Computed values

Ti₄TlIn₃Sn₄ (space group Cm); r2SCAN meta-GGA; In–neighbour distance averaged over the 12 closest atoms: 3.150 angstrom; Tl–neighbour distance averaged over the 12 closest atoms: 3.153 angstrom
Ni3Ag6In2 (space group C2/m); DFT (PBEsol); In–neighbour distance averaged over the 12 closest atoms: 2.813 angstrom
AgCu₂Al₂In₂ (space group Amm2); r2SCAN meta-GGA; In–neighbour distance averaged over the 12 closest atoms: 2.988 angstrom
Au₈Ag₂InSn (space group C2/m); r2SCAN meta-GGA; In–neighbour distance averaged over the 12 closest atoms: 2.947 angstrom; Sn–neighbour distance averaged over the 12 closest atoms: 2.967 angstrom